Computed values

With GGA-PBEsol, we obtain for the Ir(Rh) defect in Rh-Co compound RhCo2 in #227 (1 in 8) a lattice constant a of 6.560 Å, a mean distance from the doped site to its 16 nearest neighbours of 2.747 Å and a change in volume per atom of 0.036 %.